Simulation summary

Q: What does RPBE give for Sn diffusion in bulk hcp Ru (remark: the same calculation in r2SCAN missed its lab check)?
A: The E$_{a}$ (diffusion, incl. any defect formation) is 4.44 eV.